Calculated properties

Crystal  Case  Theory  Remark  Quadrupole coupling C_Q of ¹⁷O [MHz]  Field-gradient asymmetry η
InGaZnO₄ in the amorphous phase  O atom (bonded to 2 In and 1 Ga; 3.39 Å from the defect) at an O vacancy (charge 0; the missing O was bonded to 3 In and 1 Zn; nearest metals Zn at 1.6 Å, In at 1.6 Å, In at 2.3 Å, In at 2.5 Å and Ga at 3.6 Å)  DFT (r2SCAN)  such values missed their lab check; a learned potential made the glass  5.20  0.06